Q: What does DFT-r2SCAN give for neutral antisite titanium on the indium sublattice in Hf-Ti-In compound Hf$_9$TiIn$_2$ [P4/mmm, No. 123] (24 atoms/cell)?
A: The density of states within about 0.4 eV of the Fermi level is 1.107 states/eV per atom.